Computed values

* NaCaIn3P4 (space group P-43m): GW (G0W0 from PBE) computed E_gap 0.81 eV
* MgCdZn2O4 (magnesium cadmium zinc oxide) (space group P3m1), -1.5% biaxial strain parallel to (0001), zero out-of-plane strain: HSE06@PBE computed E_gap 1.84 eV
* intermetallic BaPt5 (space group P6/mmm), -0.75% isotropic strain within the (0001) plane: r2SCAN average volume per atom 19.2 Å³ per atom
* LaFe4Sb12 (lanthanum iron antimonide) (space group Im-3): r2SCAN (remark: doubtful: it includes the strain energy of another functional's geometry) formation energy -0.14 eV atom⁻¹
* SrGa2 (space group P6/mmm): PBEsol formation energy -0.52 eV atom⁻¹
* In2GaAlS6 (space group Cm): SevenNet-0 (machine-learned potential) formation energy -0.65 eV atom⁻¹
* InCuOTe (space group Pmm2), at 2 GPa: PBEsol near-Fermi-level density of states (DOS, window half-width ≈ 0.2 eV) 0.302 states/eV per atom, Fermi-surface average of v_F 4.143 10⁵ m/s
* Sc2InGaSe6 (space group R3), +1% biaxial strain in the (0001) plane: HSE06 computed E_gap 1.62 eV
* Li2O (lithium oxide) (space group Pn-3m): rigid-ion Morse (force field) (remark: doubtful: the cell is unstable against strain in DFT) single-crystal elastic constant C11 61.53 GPa, single-crystal elastic constant C12 68.36 GPa, single-crystal elastic constant C44 17.63 GPa
* InGa2TiSb4 (indium gallium titanium antimonide) (space group Pmm2): PBEsol (remark: doubtful) near-Fermi-level density of states (DOS, window half-width ≈ 0.2 eV) 0.551 states/eV per atom
* RbLiClBr (space group R3m): RPBE formation energy -1.66 eV atom⁻¹
* GeSi5 (space group I-4m2), -1.5% biaxial strain parallel to (110), zero out-of-plane strain: GW (G0W0 from PBE) computed smallest direct gap 0.986 eV
* Hf2S3Se (space group P3m1): PBE+D3(BJ) mass density 6.601 g/cm³, average nearest-neighbor distance 2.563 Å, a 3.636 Å, average nearest-neighbor distance at the 6-coordinate Hf site 2.574 Å
* intermetallic PtCu3Al8 (space group C222): PET-OMAD-S (machine-learned potential) minimum optical phonon frequency ω_min at the Γ point (imaginary modes negative) 59.74 cm^-1
* Al5PAs4 (space group R3m), -1% isotropic strain within the (0001) plane: PBEsol hole effective mass (harmonic mean over directions) 0.273 m_0, strain energy E_s 2.398 meV/atom, direction-averaged in-plane stress σ_ip (positive for tension) -1.687 GPa
* β-Sc: MACE-MPA-0 (machine-learned potential) energy relative to hcp 112.5 meV/atom